Calculated properties

When Ag4MnSb2S6 in P21/c is calculated with r²SCAN shifted to the HSE06 gap, the refractive index at long wavelengths is 2.84, the electronic permittivity is 8.09, the refractive index at 589 nm is 3.21, the birefringence at long wavelengths is 0.044, the birefringence at 589 nm is 0.049 and the onset of direct absorption at 1 per μm is 2.28 eV.
When RbNa$_8$Ga$_3$P$_6$ in Pnma is calculated with r²SCAN shifted to the HSE06 gap, the refractive index at long wavelengths is 2.59, the electronic permittivity is 6.71, the refractive index at 589 nm is 3.11, the birefringence at long wavelengths is 0.586, the birefringence at 589 nm is 1.067 and the onset of direct absorption at 1 per μm is 1.70 eV.
When CsKTcF$_6$ in P-31c is calculated with r²SCAN shifted to the HSE06 gap, the refractive index at long wavelengths is 1.43, the electronic permittivity is 2.06, the refractive index at 589 nm is 1.44, the birefringence at long wavelengths is 0.009, the birefringence at 589 nm is 0.010 and the Abbe number is 62.
When Fe$_3$Si$_2$O$_8$ in P2$_1$/c is calculated with r²SCAN+U shifted to the HSE06 gap, the refractive index at long wavelengths is 1.96, the electronic permittivity is 3.86, the refractive index at 589 nm is 2.03, the birefringence at long wavelengths is 0.031, the birefringence at 589 nm is 0.030 and the onset of direct absorption at 1 per μm is 1.97 eV.